KLiPaS3 (P21/m) | r2SCAN+rVV10 | calculated lowest direct bandgap 0.66 eV | calculated band gap in the presence of spin-orbit coupling 0.49 eV